Computed values

1. MgCdS2 (P3m1): AFQMC crystal binding energy relative to isolated atoms 3.416 eV/atom
2. BiInTe3 (R3m): AFQMC crystal binding energy relative to isolated atoms 2.770 eV/atom
3. CO2 (carbon dioxide) (No. 180): AFQMC crystal binding energy relative to isolated atoms 4.953 eV/atom
4. AsSBr (No. 2): AFQMC crystal binding energy relative to isolated atoms 2.727 eV/atom
5. Ca2MgO3 (No. 71): AFQMC crystal binding energy relative to isolated atoms 5.309 eV/atom
6. Mg3N2 (magnesium nitride) (No. 164): AFQMC crystal binding energy relative to isolated atoms 3.680 eV/atom; vs experiment: Mg3N2 (Ia-3): cohesive energy = 439.58 kcal/mol (0 K)
7. BaSrSbI (No. 160): AFQMC crystal binding energy relative to isolated atoms 3.530 eV/atom
8. RbCl (R3m): AFQMC crystal binding energy relative to isolated atoms 3.299 eV/atom; vs experiment: RbCl (Fm-3m): cohesive energy = 639 kJ/mol (heats of formation)